First-principles data

Within binary-encounter-Bethe (BEB) theory on G0W0 levels//ωB97X-D3(BJ), gaseous MoF2Cl3 (name: trichlorodifluoromolybdenum) (remark: not checked against measurements) is found to have a maximum total electron-impact ionization cross section of 16.5 Å² and an electron energy at the peak of the ionisation cross section of 80 eV.
Al on Y's site in cubic Y2O3 [Ia-3] (charge +1, spin 1/2, on the Y site with 6 O at a mean 2.28 Å, about C1 symmetry, nucleus: Al with 4 O at 1.82 to 1.88 Å, part of the defect, 2.89 Å from the atom with the most spin) was studied in r²SCAN on HSE06 geometries, where its ²⁷Al C_Q equals 3.32 MHz and its net unpaired spin inside the atomic Voronoi polyhedron equals -0.006 electrons.
In-site Ir (IrIn) in bixbyite In₂O₃ (charge +2, spin 1, on the In site with 6 O at a mean 2.18 Å, about Ci symmetry, nucleus: O with 1 Ir at 1.91 Å and 3 In at 2.27 to 2.40 Å, 1.91 Å from the atom with the most spin, mean of 2 alike) was studied in hybrid DFT (HSE06), where its net p-electron spin within the atom's projector augmented-wave sphere equals 0.174 electrons.
The band of the rock of CH3 bonded to N (the 3rd highest in wavenumber of 3 such; one mode per cell) at the reacting site before the step NMe2* + H* → HNMe2 (earlier: HNMe2 dissociates at a bond to H) on bare Ir(111) (1.0 nm² cell) was studied in DFT (PBEsol) (remark: such values missed their lab check in r2SCAN+rVV10), where its ω_harm equals 1025 cm-1.
The Ta-Ca pair (TaHf–CaHf) in monoclinic HfO₂ [P2₁/c, No. 14] (charge 0, spin 1/2, about C1 symmetry, nucleus: O with 1 O at 2.12 Å and 4 Hf at 2.21 to 2.36 Å, 2.12 Å from the atom with the most spin) was studied in hybrid DFT (HSE06) (remark: this charge is never the stable one), where its ¹⁷O hyperfine coupling (A_xx + A_yy + A_zz)/3 equals -71.2 MHz, its ¹⁷O anisotropic HFCC A_aniso (A∥ = A_iso + 2A_aniso) equals -60.1 MHz, its ¹⁷O quadrupolar coupling constant C_Q equals -5.73 MHz, its electric field gradient asymmetry parameter equals 0.03, its net unpaired spin inside the atomic Voronoi polyhedron equals 0.365 electrons and its net s-electron spin within the atom's projector augmented-wave sphere equals 0.011 electrons.
Within PW6B95-D3(BJ)//ωB97X-D3(BJ), the formation of RhHBrCl(CO) from RhCl(CO) and HBr by gas-phase oxidative addition (remark: the same calculation in ωB97M-V missed its lab check on transition metals' reaction enthalpies) is found to have a ΔH_r(T = 298 K) of -109.5 kJ/mol.
An O atom (bonded to 3 In and 1 Zn; 3.20 Å from the defect) at an O vacancy with one H 3.0 Å away (charge -1; as H on metal; the missing O was bonded to 1 In, 1 Ga and 1 Zn; the metals nearest to the vacant site are Zn at 1.6 Å, In at 2.0 Å, Ga at 2.5 Å, Zn at 3.1 Å and Zn at 3.5 Å) in amorphous InGaZnO₄ cooled from the melt at 270 K/ps was studied in DFT (r2SCAN) (remark: not checked against measurements; a learned potential made the glass; it may ionize in a larger cell; metals trap two of the electrons, and in HSE06 such forms are almost never as stable as charge +1; includes a lasting rearrangement of the glass; without the cell's charged background, about 0.2 eV higher per unit of positive charge; with the core hole its sign may differ), where its O 1s binding energy shift in the initial-state approximation, relative to the O mean in the pristine film equals -0.21 eV and its initial-state ΔBE(O 1s) vs. the same atom without the defect equals -0.09 eV.
A vacancy of W in 2H-WS2 [P63/mmc] (net spin 0 μB at charge 0 and 1 μB at charge -1) was studied in DFT (r2SCAN) (remark: from an extrapolated curve; such barriers missed their lab check, and real ones can be far lower), where its classical hole capture barrier at charge -1 from the configuration coordinate diagram equals 0.01 eV.
I-precovered (5.9 atoms/nm²), Si-terminated C54-TiSi₂(111) with adsorbed TiBr₄ (cell cross-section 1.36 nm^2) was studied in r²SCAN+rVV10//rev-vdW-DF2 (remark: the same calculation in rev-vdW-DF2 missed its lab check on clean surfaces; an adsorbed state may be short-lived; the layer has a lower arrangement that the search missed; it binds differently on the clean surface), where its change in E_ads with respect to the pristine surface (positive = less strongly bound) equals 0.47 eV.
Within harmonic transition-state theory on r²SCAN+rVV10//rev-vdW-DF2, the reaction WH2Cp2* → WH2(cyclo[CCHCHCHCH])(Cp)* + H* on W(110) (remark: the same calculation in rev-vdW-DF2 missed its lab check on barriers; an adsorbate's ring lies on the surface, and has nearly left its metal; it probably has a faster way to split) is found to have a base-10 logarithm of the forward reaction rate constant in s⁻¹ at 200 °C of 6.0, a base-10 logarithm of the forward reaction rate constant in s⁻¹ at 300 °C of 7.3, a base-10 logarithm of the forward reaction rate constant in s⁻¹ at 400 °C of 8.3 and a log10 of the reverse reaction rate per site in s⁻¹ at unit coverages and 300 °C of -1.4.
Within r²SCAN+rVV10, a free-standing (100) film of 6 cation layers cut from polar orthorhombic (Pca21) ZrO2 (polar axis c, 1×2 cell, bare, doped with 2 Sm for Zr and 1 O vacancy per 51 Å² cell, dopants in the outermost cation layer) (remark: not checked against measurements; the doped film is only metastable) is found to have a mean doping-induced bond-vector change in cation layer 1 from the dopant-side face of 0.80 angstrom, a mean doping-induced bond-vector change in cation layer 2 from the dopant-side face of 0.39 angstrom, a mean doping-induced bond-vector change in cation layer 3 from the dopant-side face of 0.14 angstrom, a mean doping-induced bond-vector change in cation layer 4 from the dopant-side face of 0.04 angstrom, a mean doping-induced bond-vector change in cation layer 5 from the dopant-side face of 0.02 angstrom and a mean doping-induced bond-vector change in cation layer 6 from the dopant-side face of 0.01 angstrom.
Within RPBE on rescaled r²SCAN geometries, a freestanding 0.8 nm (010) film of orthorhombic Ru₂Si [Pnma, No. 62] (thickness of 4 atomic planes) is found to have a Fermi-level DOS per atom of 0.596 states/(eV atom).
Within transition-state theory on r²SCAN+rVV10, the reaction GeH3C4H9(g) → GeH2C4H9* + H* (dissociative adsorption) at the two atoms of one dimer (bare Ge and bare Ge) on Ge(001)-(2×1):H surface, apart from the reacting sites (periodic surface cell, 2.56 nm²) (remark: this method missed its lab check on barriers) is found to have a log10 of the rate coefficient in s⁻¹ for crossing the barrier out of the adsorbed state at 300 °C of 8.2, a log10 of the rate coefficient in s⁻¹ for crossing the barrier out of the adsorbed state at 400 °C of 8.8 and a log10 of the rate coefficient in s⁻¹ for crossing the barrier out of the adsorbed state at 500 °C of 9.2.
Zn-site Gd (GdZn) in cubic ZnTe (growth conditions chosen to minimise the dopant's formation energy, chemical potentials of -2.63 eV (Gd) and -0.03 eV (Zn) referenced to the elements) was studied in r²SCAN+rVV10 with HSE06 band edges (remark: the guest's 4f shell is frozen; not checked against measurements), where its ΔE_f(q = +1) with the Fermi energy at the VBM equals 0.72 eV, its ΔE_f(q = -1) with the Fermi energy at the VBM equals 4.74 eV, its ΔE_f(q = -2) with the Fermi energy at the VBM equals 7.56 eV, its ΔE_f(q = -3) with the Fermi energy at the VBM equals 10.00 eV and its E_form (E_F at midgap) equals 1.89 eV.
Within DFT (r2SCAN), an interstitial Ni atom in hydrogenated amorphous carbon (a-C:H) containing 36 at.% H (q = 0 e, averaged over the simulation cells) (remark: the glass is a bond-switching model; an electronic state is unsure) is found to have a q_Bader(Ni) at the migration saddle of 0.45 e, a total spin moment at the transition state (TS) of the hop of 0.0 μ_B, a distance between Ni and the closest neighboring atom in the activated state of migration of 1.51 angstrom and an E_strain(TS) of the amorphous host, migration of 2.35 eV.
Within B3LYP-D4/C-PCM, the second transition state in the aqueous oxidation of the Si-H bond of Si(SiH3)2(OH)-H (a cluster model of silicon) by H2O2 with F⁻ (3 further explicit waters, etchant at 1 mol/L, its parts already together, multistep oxidation; at this point: H-O forms, Si-H breaks, O-O breaks and H transfer) is found to have a length of the Si–H bond to the leaving group of 1.606 angstrom and a magnitude of the imaginary vibrational frequency of 639 cm-1.
Al substituting for Si at the Σ9 (221)[1-10] symmetric tilt grain boundary in fluorite CoSi2 (0.79 solute atoms per nm²) was studied in LAK + Landauer transport (remark: the same calculation in r2SCAN missed its lab check on pure metals' clean boundaries; may not be converged), where its change in specific resistance relative to the clean grain boundary equals -0.090 fΩ m², its specific resistance equals 1.97 fΩ m², its mean electron reflectance equals 61.4 % and its G/A (Landauer) equals 0.3117 ×10¹⁵ S/m².
the reaction Co(acac)2* → Co(CH3C(O)CHC(CH2)O)(acac)* + H* on Co/Si-terminated CoSi(100) precovered with 2.6 N(CH3)2 per nm² (1.56 nm² cell, acac: acetylacetonate) was studied in harmonic transition-state theory on RPBE//rev-vdW-DF2 (remark: may be too fast, as any rise to the separated fragments isn't counted), where its log10(s_r) at 300 °C, with s_r the reactive sticking coefficient without blocking by the layer equals -35.3.
Within transition-state theory with Eckart tunneling on PW6B95-D3(BJ)//ωB97X-D3(BJ), the protonolysis reaction MoHCl₃(g) + H₂(g) → MoH₂Cl₂(g) + HCl(g) (remark: the same calculation in ωB97M-V missed its lab check on rates) is found to have a log₁₀ of the second-order rate constant (cm³ molecule⁻¹ s⁻¹) in the infinite-pressure limit at 100 °C of -30.2, a log₁₀ of the second-order rate constant (cm³ molecule⁻¹ s⁻¹) in the infinite-pressure limit at 200 °C of -26.2, a log₁₀ of the second-order rate constant (cm³ molecule⁻¹ s⁻¹) in the infinite-pressure limit at 300 °C of -23.6 and a log₁₀ of the second-order rate constant (cm³ molecule⁻¹ s⁻¹) in the infinite-pressure limit at 400 °C of -21.7.
α-quartz SiO2(10-10) with 7.6 vicinal silanols per nm², after adsorbing 0.8 HF per nm² (1.31 nm² cell) was studied in HSE06//r²SCAN+rVV10, where its energy of the highest occupied electronic state in the slab's upper half, with the vacuum level at zero equals -9.28 eV and its lowest empty level of the top half of the slab, measured from vacuum equals -1.43 eV.
an atom of arsenic in place of silicon at the coincidence boundary between Si-terminated (111) NiSi₂ and Ta-terminated (0001) TaN of the WC structure type (one solute atom per 0.88 nm², with TaN strained -1% and -1% to fit a 7:12 surface-cell match at 10.9° rotation) was studied in DFT (r2SCAN) (remark: this method missed its lab check; an idealized interface, with no sites tried inside the TaN; the host has moments that may be an artifact; the conductor would break within itself first), where its Rice-Wang change in work of separation per solute atom, solute on the TaN fracture surface (negative if embrittling) equals -2.38 eV and its change in work of separation per unit area, solute on the TaN fracture surface equals -0.43 J m-2.
an O vacancy with added H near the interface of amorphous Hf0.5Zr0.5O2 on amorphous SiO2 (0.3 Å into the amorphous Hf0.5Zr0.5O2 from interface 1) was studied in TASK (remark: one site in one model; includes a wider rearrangement of the stack; its depth differs with its charge; the same calculation in HSE06 missed its lab check), where its (+1/-1) charge transition level above the a-Hf₀.₅Zr₀.₅O₂ VBM equals 3.56 eV.
Within r²SCAN+rVV10, rocksalt MgO with 1 Al_Mg and 1 Li_Mg per 16 f.u. (stress-free I4/mmm structure, most stable ordering found, pseudocubic frame with a ≤ b ≤ c) (remark: not checked against measurements) is found to have a unit cell parameter a of 4.162 angstrom, a unit cell parameter b of 4.162 angstrom, a cell length c of 4.174 angstrom and a V_cell/Z of 18.07 Å^3.
Within DD-r²SCAN, S on N's site next to a vacancy of Ga in wurtzite GaN [P63mc] (net spin 3 μB at charge +1 and 2 μB at charge 0, in a metastable form at charge 0) (remark: the spin is unsure) is found to have a (0/+) level relative to the valence band maximum of 1.46 eV and a (0/+) level's depth below the conduction band minimum of 2.23 eV.
gaseous BiPh3 (name: triphenylbismuth) was studied in binary-encounter-Bethe (BEB) theory on Hartree-Fock orbitals with an ωB97M-V threshold (remark: this method missed its lab check), where its maximum total electron-impact ionization cross section equals 42.4 Å².
Within DFT (r2SCAN), an O atom (bonded to 1 In and 3 Zn; to 1 In and 4 Zn without the defect; 3.28 Å from the defect) at an O vacancy holding one H (charge -1; as H on metal; the missing O was bonded to 1 In and 3 Zn; nearest metals Zn at 1.9 Å, Zn at 2.0 Å, Zn at 2.1 Å, In at 2.2 Å and Zn at 3.1 Å) in non-crystalline In-Zn oxide of metal composition In:Zn = 1:3 (remark: not checked against measurements; a learned potential made the glass; it may ionize in a larger cell; metals trap two of the electrons, and in HSE06 such forms are almost never as stable as charge +1; without the cell's charged background, about 0.2 eV higher per unit of positive charge; with the core hole its sign may differ) is found to have an O 1s binding energy shift in the initial-state approximation, relative to the O mean in the pristine film of -0.62 eV and an initial-state ΔBE(O 1s) vs. the same atom without the defect of -0.14 eV.
Within r²SCAN+rVV10, an adatom of Cl on free-standing monolayer MoS2 (2H) under 4% biaxial tension (remark: not checked against measurements) is found to have an E_form (neutral, from Cl₂ gas) of 0.43 eV.
F-43m ZnSe containing 6.9×10²⁰ cm⁻³ of Cl_Se defects (3.12% of Se sites) (periodic charge-neutral doping, pristine r2SCAN lattice constants, SOC not included) was studied in TASK on r²SCAN geometries (remark: not checked against measurements; the sampled k-points may miss some valleys), where its E_F relative to the CB edge (undoped host, equal number of excess electrons, jellium countercharge) equals 1.044 eV.
tetragonal Mo₅Si₃ [I4/mcm, No. 140] (structure type W₅Si₃, tensile axis ∥ [100], other σ_ij = 0) was studied in DFT (r2SCAN), where its stiffness of the softest long-wavelength acoustic mode at a tensile strain of 15% equals 23.7 GPa.
Within LAK on r²SCAN geometries, Si3Ge (P-4m2) with Pb on 12.5% of the Ge sites (1.5×10²¹ cm⁻³) (ordered alloy, periodic array of neutral dopants, at the undoped r2SCAN lattice, no spin-orbit coupling) (remark: not checked against measurements) is found to have a CB group velocity divided by that of the pristine host, corrected for supercell folding and taken at the level one electron per impurity atom would reach of 1.02, a Bloch spectral weight of the unfolded CB where E_F would lie if each dopant donated one electron of 97 %, a site-projected CB weight on Pb (at the filling level for 1 electron/dopant) of 5.7 % and a projected weight of the undoped conduction band on the atom to be replaced, at the level one electron per dopant would reach of 4.4 %.
Within r²SCAN on r²SCAN+rVV10 geometries, a surface Si atom (bonded to 3 N, and to N of the adsorbate; 0.4 Å above the adsorbate-free surface's top heavy atom; Si-N 1.69 to 1.82 Å, Si-adsorbate N 1.72 Å) beside reacted Hf(NMe2)4 (split into C6H17HfN3 (on N and Si), H (on N) and C2H6N (on Si)) on bare (101̄0) β-Si₃N₄ (adsorbate coverage of 0.76 per nm²) (remark: other products may be lower) is found to have a ground-state partial charge on Si from Bader analysis of 3.08 e and a net Bader charge of the core-ionized silicon atom, core-hole charge included of 3.02 e.
Within DFT (r2SCAN), interstitial B at the coincidence interface of tetragonal MoSi2(110) with N-terminated wurtzite AlN(000-1) (one solute atom per 0.71 nm², with AlN strained -2.8% and -3.1% to fit a 4:9 surface-cell match at 0.1° rotation) (remark: not checked against measurements; an idealized interface, with no sites tried inside the AlN) is found to have an energy of the solute at its most stable segregation site minus that at an interstitial site in bulk MoSi₂ of -2.42 eV.